Compound  Symmetry  System  Theory  Remark  Result
the aqueous oxidation of the Si-Ge bond of SiH3-GeH3 (a cluster model of SiGe) by H2O2  -  3 further explicit waters, etchant at 1 mol/L, multistep oxidation  LC-ωPBE-D3(BJ)/SMD//B3LYP-D4  this method missed its lab check  Gibbs energy of the reactant complex relative to the separated reactants (25 °C) 30.1 kJ/mol; Gibbs energy of the intermediate relative to the separated reactants (adduct, 25 °C) 104.6 kJ/mol; Gibbs energy of the second transition state relative to the separated reactants (Ge-O forms, Si-Ge breaks, O-O breaks and H transfer, 25 °C) 156.3 kJ/mol; Gibbs energy of the product complex relative to the separated reactants (25 °C) -398.9 kJ/mol
tetragonal lanthanum ruthenium silicide LaRu2Si2  No. 139  r2SCAN structure  DFT (PBEsol)  -  mean Fermi velocity 5.70 ×10⁵ m/s
sixfold-coordinated site on ScF3(100)  -  reaction Sc(acac)* + F* + Sn(acac)2(g) → Sc(acac)2* + SnF(acac)(g) at a top Sc atom (originally bonded to 6 F), 1.62 nm² cell  HSE06-D3(BJ)//r2SCAN+rVV10  not checked against measurements; a state may be metastable; crowded by its periodic images  reaction energy of the ligand's uptake -0.09 eV
magnesium oxide MgO  -  vacant Mg site, charge -1, spin 1/2, about C4v symmetry, nucleus: Mg with 6 O at 2.02 to 2.15 Å, 2.15 Å from the atom with the most spin, mean of 4 alike  r2SCAN on HSE06 geometries  HSE06, which gave the structure, may spread the hole too far  quadrupole coupling eQVzz/h of ²⁵Mg 2.51 MHz; net spin on the atom (in its Voronoi cell) -0.005 electrons
WF6 + SiH2I2 → WF5I + SiH2FI (gas-phase ligand exchange)  -  -  ωB97X-D3(BJ)  -  W-I distance (new bond in the first product) 2.60 Å; W-I Mayer bond order (new bond in the first product) 1.25; Hirshfeld charge on the W in the first product 0.85 e; Si-F distance (new bond in the second product) 1.60 Å; Si-F Mayer bond order (new bond in the second product) 1.11; Hirshfeld charge on the Si in the second product 0.39 e
amorphous SiO2 with 4.1 Si-CH3 per nm²  -  F atom (bonded to C of the surface) of reacted XeF2 (split into Xe (with no bond to the surface), CH3F (with CH3 from the slab, with no bond to the surface) and F (on Si)), coverage 0.69 per nm²  r2SCAN ΔSCF on r2SCAN+rVV10 geometries  not checked against measurements; one small patch, and a learned potential made the glass; other products may be lower  core-level F 1s binding-energy shift (relative to F bonded to Xe in gaseous XeF2) -0.01 eV; initial-state part of the F 1s shift (relative to F bonded to Xe in gaseous XeF2) -0.50 eV; final-state (screening) part of the F 1s shift (relative to F bonded to Xe in gaseous XeF2) 0.49 eV
Si-H oxidation of Si(OH)3-H by CH3COOOH(aq)  -  3 further explicit waters, etchant at 1 mol/L, an alternative to the lowest path found, multistep oxidation  LC-ωPBE-D3(BJ)/SMD//B3LYP-D4  this method missed its lab check  Gibbs energy barrier at 25 °C (largest rise from the reactants or any minimum reached first) 118.4 kJ/mol
clean amorphous InGaZnO4  -  C atom (in C4H10In; bonded to 2 H, C and In; one of 2 alike) of reacted InEt3 (split into C4H10In (on O) and C2H5 (on In)), coverage 0.86 per nm²  r2SCAN+rVV10  one small patch, and a learned potential made the glass; other products may be lower  bond length C-H 1.09 Å; bond length C-C 1.52 Å; bond length C-In 2.17 Å; height above the adsorbate-free surface's top heavy atom 2.5 Å
hydroxylated monoclinic ZrO2(-111), with 4.5 bridging OH per nm²  -  reaction O-Zr(NEtMe)3* + H2O → O-Zr(NEtMe)2(OH)* + HNEtMe (co-reactant's ligand exchange; following O-H* + Zr(NEtMe)4 → O-Zr(NEtMe)3* + HNEtMe; the grafted Zr is bonded to two O of the surface), 1.33 nm² cell  transition-state theory on RPBE//r2SCAN+rVV10  r2SCAN+rVV10 missed its lab check on barriers; the barrier may be largely the molecule's release from another site  log10 of the rate constant of crossing the barrier in s⁻¹ (from the adsorbed state, 400 °C) 8.5
W adatom on substrate-free graphene with a nanopore of four missing atoms (one C and its three nearest neighbours)  -  -  HSE06+rVV10 on r2SCAN+rVV10 geometries  the same calculation in r2SCAN+rVV10 missed its lab check  binding energy (at its deepest site, against the free atom, positive if bound) 6.69 eV; energy relative to an adatom on the pristine sheet (at its deepest site) -6.14 eV
Mo(CO)6 adsorbed on the clean β-Ga2O3(010) surface  -  coverage 0.73 per nm², intact  r2SCAN+rVV10  the surface is metastable, as it has a lower form  deformation energy of the surface 1.89 eV; deformation energy of the adsorbate 1.88 eV; interaction energy of the deformed adsorbate and surface -5.49 eV; nonlocal dispersion term of the adsorption energy -0.65 eV
Ruddlesden-Popper-type Sr3Hf2O7  -  (001) film at 0% biaxial strain, space group Cmc21  r2SCAN+rVV10  not checked against measurements  effective coordination number of Hf 6; largest displacement of Hf from its ideal site 0.07 Å; largest displacement of O from its ideal site 0.41 Å
Si  -  interstitial Mo atom, charge +1, spin 1/2, about C3v symmetry, nucleus: Si with 4 Si at 2.34 to 2.46 Å and 1 Mo at 2.44 Å, 2.44 Å from the atom with the most spin, mean of 3 alike  r2SCAN on HSE06 geometries  sensitive to the k-mesh; the isotropic part lacks core polarization  isotropic ²⁹Si hyperfine coupling a 4.59 MHz; axial ²⁹Si hyperfine coupling b (A∥ = a + 2b) -1.46 MHz
scandium-doped wurtzite GaN (41.7% of cation sites) with dopants filling consecutive basal planes in turn  -  stress-free, Ga28Sc20N48 cell  hybrid DFT (HSE06)  not checked against measurements  static permittivity perpendicular to c (at fixed strain) 10.76; static permittivity along c (at fixed strain) 11.74
the reaction Sc(Me-amd)2* + H* → Sc(Me-amd)* + HMe-amd* on Al/Sc-terminated Al3Sc(111)  -  HMe-amd: N,N'-dimethylacetamidine, Me-amd: N,N'-dimethylacetamidinate  RPBE//rev-vdW-DF2  -  activation barrier from the separately adsorbed reactants 2.31 eV
second intermediate in the aqueous cleavage of the Si-O bond of Si(OSiH3)2F-OSiH3 (a cluster model of SiO2) by two HF  -  3 further explicit waters, etchant at 1 mol/L, its parts already together, associative path; at this point: adduct  ωB97M-V/SMD//B3LYP-D4  -  Si-O Wiberg bond order (bond to the leaving group) 0.39; intrinsic atomic orbital charge on the central Si 1.97 e; intrinsic atomic orbital charge on the leaving O -0.85 e
an isolated pair of neutral Se and Sn atoms  -  lowest electronic state found, relative to the separate atoms  scalar-relativistic r2SCAN  not checked against measurements  interaction energy (2.2 Å apart) -4.500 eV
amorphous Al2O3 with 7.2×10¹⁴ OH/cm²  -  reaction [C5H7O2]* + Mo(PhEt)2 → [C5H7O2]Mo(PhEt)* + PhEt (Mo(PhEt)2 = bis(ethylbenzene)molybdenum) at a full inhibitor layer of acetylacetone (enol) (bound by Hacac + OH* → C5H7O2* + H2O; 3.6 per nm²), less one molecule per cell,, 1.11 nm² cell, gas at 10 Pa  transition-state theory on rev-vdW-DF2//r2SCAN+rVV10  not checked against measurements; a lower path may exist; crowded by its periodic images; from a constrained structure, not a true saddle; one patch of a glass that a learned potential made; the slab has a lower form; with estimated vibrations  log10 of the net rate per site in s⁻¹, ignoring competing reactions (150 °C) -31.3; log10 of the net rate per site in s⁻¹, ignoring competing reactions (250 °C) -25.8; log10 of the net rate per site in s⁻¹, ignoring competing reactions (350 °C) -22.0
Heusler Au2ZrIn  -  r2SCAN structure  LAK  -  product ρλ of resistivity and mean free path (constant mean free path) 14.6 ×10⁻¹⁶ Ω m²
wurtzite ZnO with hafnium substituted on 4.17% of cation sites and a compensating cation-vacancy concentration of 4.17% of cation sites  -  stress-free, one quasi-random Zn44Hf2O48 cell  DFT (LDA)  the same calculation in r2SCAN+rVV10 missed its lab check  optical permittivity perpendicular to c 4.86; optical permittivity along c 4.93
H2 adsorbed on bare TiSi2(001), Strukturbericht type C54  -  coverage 0.64 per nm², intact  RPBE  not checked against measurements; the thin slab distorts; the surface is metastable, as it has a lower form  adsorption energy (negative if bound) -0.17 eV
gaseous IrCp(N2)⁺  -  doublet, cation of: (cyclopentadienyl)(dinitrogen)iridium  ωB97X-D3(BJ)  -  shortest Ir-C distance (center to ligand) 2.124 Å; longest Ir-C distance (center to ligand) 2.217 Å; Ir-N distance (center to ligand) 2.018 Å; Cp-Ir-N angle 138 degrees
Si–O bond cleavage in Si(OH)2F-OSi(OH)3 (SiO2 cluster model) by two HF molecules in aqueous solution  -  3 further explicit waters, etchant at 1 mol/L, its parts already together, associative path  LC-ωPBE-D3(BJ)/SMD//B3LYP-D4  this method missed its lab check  Gibbs energy barrier at 25 °C (largest rise from the reactants or any minimum reached first) 45.7 kJ/mol; log10 of the Eyring rate per bond in s⁻¹ (25 °C, 1 mol/L of preassociated etchant) 4.8
m-HfO2  -  defect pair of a vacant O site and a Sn dopant on a Hf site, on the O site with 3 Hf neighbours at a mean 2.08 Å, net spin 0 μB at charge 0 and 1 μB at charge -1  DFT (r2SCAN)  such energies were too low in their lab check  vertical photoionization energy (electron release from charge -1) 1.54 eV
amorphous In-Ga-Zn oxide (In:Ga:Zn = 3:1:2)  -  H atom (neighbours Zn at 1.92 Å (which has 5 O), In at 1.97 Å (4 O); nearest O at 2.37 and 2.57 Å) with the most spin in its sphere at interstitial H (charge 0; as H on metal; nearest metals Zn at 1.9 Å, In at 2.0 Å, Ga at 2.6 Å, In at 2.9 Å and Zn at 3.0 Å)  DFT (r2SCAN)  a learned potential made the glass; the structure isn't a minimum in HSE06; this form is never the stable one in HSE06  isotropic ¹H hyperfine coupling 662 MHz; principal ¹H hyperfine value (smallest in size) 659 MHz; principal ¹H hyperfine value (middle in size) 660 MHz; principal ¹H hyperfine value (largest in size) 665 MHz
5-layer stack of WS2 in AbA BcB CaC AbA CaC stacking  -  sites lettered from the bottom, anions in capitals  rev-vdW-DF2  not checked against measurements  calculated band gap 1.05 eV
SiO2-capped Si0.75Ge0.25(110) pseudomorphically strained to silicon  -  Si atom (bonded to 2 Si at 2.33 to 2.35 Å and 2 Ge at 2.36 to 2.37 Å; 2.7 Å into the Si0.75Ge0.25 from the interface) in a stack  PBEsol ΔSCF on HSE06 geometries  atoms' shifts narrowly missed their lab check; one small model of the interface; the frozen core made Si's shifts 12% too large in test molecules  core-level Si 2p binding-energy shift (relative to the mean line inside the Si0.75Ge0.25) -0.06 eV; initial-state part of the Si 2p shift (relative to the mean line inside the Si0.75Ge0.25) -0.10 eV; final-state (screening) part of the Si 2p shift (relative to the mean line inside the Si0.75Ge0.25) 0.04 eV
an isolated pair of neutral Mn and Ir atoms  -  lowest electronic state found, relative to the separate atoms  scalar-relativistic MP2  not checked against measurements; lacks spin-orbit coupling, which matters here; less sure, as one determinant describes the pair poorly  interaction energy (1.8 Å apart) 1.236 eV
gaseous Si2HCl5⁻  -  doublet, anion of: pentachlorodisilane  ωB97X-D3(BJ)  -  Hirshfeld spin population on the SiH group 0.35; Hirshfeld spin population on the Si atom that bears no H 0.33
reaction CH3CH2CHC* → CH3CHCHC* + H* on Si-terminated ZrSi2(021) (axes c < a < b)  -  -  RPBE//rev-vdW-DF2  -  activation barrier from the adsorbed reactant 1.12 eV
bare Mo(110)  -  ordered monolayer of the thiol C8H18S (R-SH → RS* + ½ H2, R = octyl), 4.09 molecules per nm², 2 per cell  BEEF-vdW on rev-vdW-DF2 geometries  this kind of calculation missed its lab check; such changes were mostly too negative  change in work function on coating -1.80 eV
adlayer of CuCp on Al-terminated θ-CuAl2(001)  -  1.83 nm² cell  rev-vdW-DF2  -  work function (3.3 per nm²) 4.13 eV; mean Bader charge per adsorbate (3.3 per nm²) -1.33 e